{"compound": "α-GeTe", "space_group": "R3m", "system": "Ga substituting for Ge, 1 in 16", "method": "SevenNet-l3i5 (machine-learned potential)", "energy of substitution [eV]": -0.17}
{"compound": "ScInGa2O6", "space_group": "P-3m1", "system": "germanium-for-gallium substitution, 1 of 6 replaced", "method": "DFT-PBE", "remark": "doubtful: it includes the strain energy of another functional's geometry", "energy of substitution [eV]": 1.83}
{"compound": "wollastonite (calcium metasilicate)", "space_group": "P-1", "system": "indium-for-silicon substitution (site 2 of 3), 1 of 6 replaced", "method": "DFT-PBEsol", "energy of substitution [eV]": 7.78}
{"compound": "indium sulphide", "space_group": "P6_1", "system": "gallium-for-indium substitution (5-fold site), 1 of 12 replaced", "method": "PET-OMat-S (machine-learned potential)", "energy of substitution [eV]": 0.04}